Calculated properties

RuCu3 (No. 47) was studied in PET-MAD-S 1.6 (machine-learned potential), where its atomic volume equals 12 Å^3/atom. Within PBEsol, AgCuSn (No. 44) is found to have an atomic volume of 17 Å^3/atom. Within PET-MAD-S 1.6 (machine-learned potential), In2Al2N3As (No. 6) is found to have an atomic volume of 15 Å^3/atom. Within PBEsol, Fe3GaSi2 (No. 191) (+0.8% biaxial strain in the (0001) plane) is found to have an atomic volume of 13 Å^3/atom. YCuSe2 (No. 12) was studied in LDA, where its atomic volume equals 21 Å^3/atom. Within PBEsol, Mg2CoZn3 (No. 166) is found to have an atomic volume of 15 Å^3/atom. LaGaSe2 (No. 31) was studied in TM, where its atomic volume equals 24 Å^3/atom. Li3YSc2S3Te3 (No. 157) was studied in PET-MAD-S 1.6 (machine-learned potential), where its atomic volume equals 25 Å^3/atom. Within SevenNet-l3i5 (machine-learned potential), NbRu3Si4 (No. 146) is found to have an atomic volume of 14 Å^3/atom. Within PBEsol, La2Pd2GeAs (No. 187) is found to have an atomic volume of 22 Å^3/atom. Within r2SCAN+SOC, Li3MoO3F3 (No. 146) (+1% biaxial strain in the (0001) plane) is found to have an atomic volume of 10 Å^3/atom. Within vdW-DF-cx, SrN3Br (P21/m) is found to have an atomic volume of 18 Å^3/atom.